formula  space group  functional  density [g/cm³]  mean distance to the nearest neighbour [Å]  lattice constant a [Å]  mean distance from the Cu site to its 8 nearest neighbours [Å]
TiVMoCu  F-43m  r2SCAN  7.581  2.639  6.094  2.639